Computed values

According to r2SCAN meta-GGA, SrPt2Zn (R-3m) has a formation energy of -0.86 eV/atom.
According to r2SCAN+rVV10, CrTaSe4 (P2/m) has a states at the Fermi level per eV per atom of its element (Cr 3d) of 0.051, a states at the Fermi level per eV per atom of its element (Ta 5d) of 0.30 and a states at the Fermi level per eV per atom of its element (Se 4p) of 0.11.